First-principles data

band alignment in G0W0 (on r2SCAN's bands) predicts that silver bismuth tetraiodide(110) (Imma) (atoms: as cut, against: InP) has a conduction-band discontinuity ΔE_C with respect to InP (one-shot GW) of 0.21 eV, a hole barrier height Φ_h from InP (G0W0) of 0.56 eV and a lower of the electron and hole barriers from InP (G0W0) of 0.21 eV.